formula & symmetry & case & functional & remark & result \\
\hline
hafnium tin antimonide (Hf$_{5}$SnSb$_{2}$) & I4/mcm & (101) slab, 10.0 Å film & DFT-r2SCAN & - & average nearest-neighbor distance ⟨d$_{NN}$⟩ 2.886 Å; vertical distance between the film's topmost and bottommost nuclei 8.431 Å; minimum distance between any two atoms 2.857 Å \\
Mg7Pd2Ag & P3m1 & (11-20) surface, 6.9 Å film & DFT-r2SCAN & - & average nearest-neighbor distance ⟨d$_{NN}$⟩ 2.664 Å; minimum distance between any two atoms 2.540 Å \\
SrLaIr$_{2}$Ga$_{2}$ intermetallic & P$\bar{3}$m1 & (11$\bar{2}$0) slab, 8.6 Å film & DFT-r2SCAN & - & average nearest-neighbor distance ⟨d$_{NN}$⟩ 2.636 Å; vertical distance between the film's topmost and bottommost nuclei 6.400 Å; minimum distance between any two atoms 2.460 Å \\
Pb$_{4}$SnSSe$_{4}$ & I4/m & (110) slab, 13.5 Å film & DFT-HSE06 & - & average nearest-neighbor distance ⟨d$_{NN}$⟩ 2.829 Å; vertical distance between the film's topmost and bottommost nuclei 12.01 Å; minimum distance between any two atoms 2.750 Å \\
Sn2O3 & C2/m & sheet, 1 layer & r2SCAN+D3(BJ) & - & average nearest-neighbor distance ⟨d$_{NN}$⟩ 2.070 Å; thickness d from the bottommost to the topmost atom 4.948 Å; unit-cell parameter a 3.219 Å; unit-cell edge length b 14.85 Å \\
CrRh$_{2}$Co intermetallic & I4/mmm & (100) slab, 7.4 Å film & DFT-r2SCAN & - & average nearest-neighbor distance ⟨d$_{NN}$⟩ 2.577 Å; vertical distance between the film's topmost and bottommost nuclei 5.702 Å; minimum distance between any two atoms 2.555 Å \\
ZrTaC2 & C2/m & (010) surface, 4.8 Å film & DFT-PBEsol & - & average nearest-neighbor distance ⟨d$_{NN}$⟩ 2.179 Å; vertical distance between the film's topmost and bottommost nuclei 3.353 Å; minimum distance between any two atoms 2.115 Å \\
CdZn$_{4}$S$_{3}$Te$_{2}$ & Imm2 & (010) slab, 6.1 Å film & DFT-r2SCAN & - & average nearest-neighbor distance ⟨d$_{NN}$⟩ 2.397 Å; vertical distance between the film's topmost and bottommost nuclei 4.769 Å; minimum distance between any two atoms 2.287 Å \\
Hf2Au3Cu & - & (110) film, about 7 Å thick, with Pd for the outermost Au & DFT-PBEsol & - & average nearest-neighbor distance ⟨d$_{NN}$⟩ 2.698 Å; thickness d from the bottommost to the topmost atom 4.860 Å; d$_{NN}$ between a substituted site and the rest of the film 2.618 Å \\
Mg2Pd2Ga3 & - & (001) film, about 12 Å thick (on the ordered crystal's own axes), with In for the outermost Ga & DFT-PBEsol & - & average nearest-neighbor distance ⟨d$_{NN}$⟩ 2.611 Å; thickness d from the bottommost to the topmost atom 11.96 Å; d$_{NN}$ between a substituted site and the rest of the film 2.787 Å \\
cobaltous oxide & P6$_{3}$mc & (10$\bar{1}$0) slab, 11.7 Å film & DFT-PBEsol & not the ground state; doubtful & average nearest-neighbor distance ⟨d$_{NN}$⟩ 1.864 Å; vertical distance between the film's topmost and bottommost nuclei 11.03 Å; minimum distance between any two atoms 1.834 Å \\
YZr2N3 & P-3m1 & (10-10) surface, 14.2 Å film & DFT-r2SCAN & - & average nearest-neighbor distance ⟨d$_{NN}$⟩ 2.203 Å; vertical distance between the film's topmost and bottommost nuclei 12.87 Å; minimum distance between any two atoms 1.966 Å \\
La3Ga2Ge4 & - & (001) film, about 8 Å thick (on the ordered crystal's own axes), with Sn for the outermost Ga & DFT-PBEsol & - & average nearest-neighbor distance ⟨d$_{NN}$⟩ 2.739 Å; thickness d from the bottommost to the topmost atom 6.467 Å; d$_{NN}$ between a substituted site and the rest of the film 2.612 Å \\
lanthanum palladium antimonide (LaPdSb$_{2}$) & P4/nmm & (100) slab, 6.7 Å film & DFT-PBEsol & - & average nearest-neighbor distance ⟨d$_{NN}$⟩ 2.887 Å; vertical distance between the film's topmost and bottommost nuclei 4.808 Å; minimum distance between any two atoms 2.607 Å \\
Ga & - & (010) film, about 12 Å thick, with In for the outermost Ga & DFT-PBEsol & - & average nearest-neighbor distance ⟨d$_{NN}$⟩ 2.719 Å; thickness d from the bottommost to the topmost atom 10.70 Å; d$_{NN}$ between a substituted site and the rest of the film 3.122 Å \\
gold indium bismuth antimonide (Au$_{3}$In$_{3}$BiSb$_{2}$) & P3m1 & (11$\bar{2}$0) slab, 4.6 Å film & DFT-PBEsol & - & average nearest-neighbor distance ⟨d$_{NN}$⟩ 2.793 Å; vertical distance between the film's topmost and bottommost nuclei 2.887 Å; minimum distance between any two atoms 2.746 Å \\
BaMg$_{2}$Au intermetallic & Cmcm & (001) slab, 4.2 Å film & DFT-r2SCAN & - & average nearest-neighbor distance ⟨d$_{NN}$⟩ 2.911 Å; vertical distance between the film's topmost and bottommost nuclei 2.979 Å; minimum distance between any two atoms 2.778 Å \\
Ti$_{2}$Co intermetallic & I4/mmm & (001) slab, 9.5 Å film & DFT-PBEsol & - & average nearest-neighbor distance ⟨d$_{NN}$⟩ 2.501 Å; vertical distance between the film's topmost and bottommost nuclei 7.535 Å; minimum distance between any two atoms 2.438 Å \\
lanthanum zinc silicide (LaZn$_{3}$Si) & I4mm & (100) slab, 4.2 Å film & DFT-r2SCAN & - & average nearest-neighbor distance ⟨d$_{NN}$⟩ 2.587 Å; vertical distance between the film's topmost and bottommost nuclei 2.551 Å; minimum distance between any two atoms 2.443 Å \\
barium silver antimonide (BaAg$_{4}$Sb$_{2}$) & P4$_{2}$/mnm & (100) slab, 12.7 Å film & DFT-r2SCAN & - & average nearest-neighbor distance ⟨d$_{NN}$⟩ 2.886 Å; vertical distance between the film's topmost and bottommost nuclei 12.52 Å; minimum distance between any two atoms 2.684 Å \\
Ba2SrZn & - & (110) film, about 8 Å thick, with Ca for the outermost Ba & DFT-PBEsol & - & average nearest-neighbor distance ⟨d$_{NN}$⟩ 3.406 Å; thickness d from the bottommost to the topmost atom 5.445 Å; d$_{NN}$ between a substituted site and the rest of the film 3.165 Å \\
hafnium iron germanide (HfFe$_{4}$Ge$_{6}$) & I$\bar{4}$2m & (001) slab, 8.6 Å film & DFT-r2SCAN & - & average nearest-neighbor distance ⟨d$_{NN}$⟩ 2.382 Å; vertical distance between the film's topmost and bottommost nuclei 7.730 Å; minimum distance between any two atoms 2.260 Å \\
BSi2P & I-42d & (110) surface, 8.8 Å film & DFT-r2SCAN & - & average nearest-neighbor distance ⟨d$_{NN}$⟩ 2.025 Å; vertical distance between the film's topmost and bottommost nuclei 7.415 Å; minimum distance between any two atoms 1.893 Å \\
MgRh$_{2}$Zn$_{3}$ intermetallic & P2$_{1}$/m & (010) slab, 6.0 Å film & DFT-r2SCAN & - & average nearest-neighbor distance ⟨d$_{NN}$⟩ 2.544 Å; vertical distance between the film's topmost and bottommost nuclei 4.286 Å; minimum distance between any two atoms 2.488 Å \\
Mn$_{3}$Pt intermetallic & Pm$\bar{3}$m & (111) slab, 6.2 Å film & DFT-PBEsol & doubtful & average nearest-neighbor distance ⟨d$_{NN}$⟩ 2.498 Å; vertical distance between the film's topmost and bottommost nuclei 4.183 Å; minimum distance between any two atoms 2.462 Å \\
chromium platinum boride (Cr$_{2}$Pt$_{6}$B) & - & (111) thin film, about 14 Å thick (on the ordered crystal's own axes), with Mo for the outermost Cr & DFT-PBEsol & - & average nearest-neighbor distance ⟨d$_{NN}$⟩ 2.234 Å; thickness d from the bottommost to the topmost atom 11.80 Å; d$_{NN}$ between a substituted site and the rest of the film 2.710 Å \\
CrFe$_{5}$Al$_{4}$ intermetallic & P4/mmm & (101) slab, 11.0 Å film & DFT-PBEsol & doubtful & average nearest-neighbor distance ⟨d$_{NN}$⟩ 2.387 Å; vertical distance between the film's topmost and bottommost nuclei 10.46 Å; minimum distance between any two atoms 2.221 Å \\
RhNi$_{4}$ intermetallic & I4/mmm & (110) slab, 5.4 Å film & DFT-PBEsol & - & average nearest-neighbor distance ⟨d$_{NN}$⟩ 2.414 Å; vertical distance between the film's topmost and bottommost nuclei 3.692 Å; minimum distance between any two atoms 2.376 Å \\
ZrTiSiGe & Pm & (010) slab, 5.5 Å film & DFT-r2SCAN & - & average nearest-neighbor distance ⟨d$_{NN}$⟩ 2.543 Å; vertical distance between the film's topmost and bottommost nuclei 4.009 Å; minimum distance between any two atoms 2.435 Å \\
Sr3Pd2As3 & Cmcm & (110) surface, 8.1 Å film & DFT-r2SCAN & - & average nearest-neighbor distance ⟨d$_{NN}$⟩ 2.675 Å; vertical distance between the film's topmost and bottommost nuclei 6.381 Å; minimum distance between any two atoms 2.419 Å \\
LaIrAl intermetallic & - & (010) thin film, about 8 Å thick (on the ordered crystal's own axes), with In for the outermost Al & DFT-PBEsol & - & average nearest-neighbor distance ⟨d$_{NN}$⟩ 2.659 Å; thickness d from the bottommost to the topmost atom 6.997 Å; d$_{NN}$ between a substituted site and the rest of the film 2.720 Å \\
dimagnesium silicide & P4/nmm & (100) slab, 6.2 Å film & DFT-r2SCAN & - & average nearest-neighbor distance ⟨d$_{NN}$⟩ 2.642 Å; vertical distance between the film's topmost and bottommost nuclei 4.522 Å; minimum distance between any two atoms 2.589 Å \\